Calculated properties

pristine Cu(111) against a methylated amorphous SiO$_{2}$ model of SiOCH bearing 2.8 Si-CH$_{3}$ and 1.4 OH groups per nm², initial uptake of bis(ethylcyclopentadienyl)ruthenium after the inhibitor 1-octanethiol (100 Pa; a layer with a one-molecule gap in each cell wherever it stays), precursor at 10 Pa
functional: transition-state theory on r²SCAN+rVV10 (no better than guessing on published processes)
remark: this method missed its lab check on sticking probabilities; first steps on ideal surfaces, not a film's selectivity; one patch of a glass that a learned potential made; the limits are for a further step that takes 1 s or no time; the slab may have a lower form; this approach missed its lab check on selectivity; uptake on Cu(111) is rough; uptake on SiOCH may be too high
lower bound on the uptake rate on Cu(111) relative to that on SiOCH at 150 °C, as log10: -22.7
lower bound on the uptake rate on Cu(111) relative to that on SiOCH at 250 °C, as log10: -15.8
upper limit of log10 of the uptake rate on Cu(111) over that on SiOCH at 150 °C: -7.3
upper limit of log10 of the uptake rate on Cu(111) over that on SiOCH at 250 °C: -6.6